Computed values

LiCdSBr (P3m1) / r2SCAN+rVV10 / S-site Vzz: -6.64 ×10²¹ V/m² / EFG asymmetry parameter η at the S site: 0.00 / S quadrupolar coupling constant CQ (absolute value): 11.1 MHz / position of the highest-frequency peak in the sulfur NQR spectrum: 5.57 MHz / Br-site Vzz: 7.97 ×10²¹ V/m² / EFG asymmetry parameter η at the Br site: 0.00